Computed values

Al₃GaAs₂N₂ in #42 by PBE => ΔEf -0.53 eV atom⁻¹
lanthanum orthotantalate in #36 by PBEsol => ΔEf -3.29 eV atom⁻¹
NaLiCu₂O₂ in #71 by MACE-MPA-0 (machine-learned potential) => ΔEf -1.15 eV atom⁻¹
MgSnSTe in #160 by SevenNet-l3i5 (machine-learned potential) => ΔEf -0.66 eV atom⁻¹
HgZnSnSeS₃ in #1 by PET-OMAD-S (machine-learned potential) => ΔEf -0.42 eV atom⁻¹
molybdenum monophosphide in #194 by MACE-MPA-0 (machine-learned potential) => ΔEf -0.63 eV atom⁻¹
WMo₂S₃Se₃ in #8 by optB88-vdW (remark: doubtful: it includes the strain energy of another functional's geometry) => ΔEf -0.81 eV atom⁻¹
YTaBr₂Cl₆ in #1 by PBE+D3(BJ) => ΔEf -1.69 eV atom⁻¹